Simulation summary

crystal	symmetry	functional	remark	mixing enthalpy with respect to P4222 CsRbHgTe and P4222 CsKHgTe [meV per atom]
tetragonal Cs₂KRbHg₂Te₂	No. 93	revM06	doubtful: it includes the strain energy of another functional's geometry	7.198